Simulation summary

1. Pbam Ca2SnO4(010) on Fd-3m MgAl2O4(111): r2SCAN+rVV10 with HSE06 band edges valence offset (film less substrate) 1.13 eV, conduction offset (film less substrate) -1.66 eV
2. R3m GeTe(11-20) on Ia-3 Y2O3(110): r2SCAN+rVV10 with HSE06 band edges valence offset (film less substrate) 3.31 eV, conduction offset (film less substrate) -1.66 eV
3. I-4 ZnIn2Se4(100) on Cmme Pb2OClF(010): r2SCAN+rVV10 with HSE06 band edges valence offset (film less substrate) 0.904 eV, conduction offset (film less substrate) -0.616 eV
4. RbN3 (100)/TiO2 (110) [P42/mnm], coincidence cell 3: r2SCAN+rVV10 with HSE06 band edges valence offset (film less substrate) 0.126 eV, conduction offset (film less substrate) 2.31 eV
5. K2SiF6 (111)/RbF (100): r2SCAN+rVV10 with HSE06 band edges valence offset (film less substrate) -1.75 eV, conduction offset (film less substrate) 0.710 eV
6. NaYS2 (0001)/Zn3Mo2O9 (001): r2SCAN+rVV10 with HSE06 band edges valence offset (film less substrate) 1.54 eV, conduction offset (film less substrate) 0.320 eV
7. MoSe2 (0001)/Bi2O3 (010): r2SCAN+rVV10 with HSE06 band edges valence offset (film less substrate) 0.392 eV, conduction offset (film less substrate) -1.27 eV
8. MgS (100)/BaZnF4 (110): r2SCAN+rVV10 with HSE06 band edges valence offset (film less substrate) 3.55 eV, conduction offset (film less substrate) 0.221 eV